DFT results

compound, space group, method, formation energy [eV/atom]
MoOs4W3, P-6m2, r2SCAN, 0.1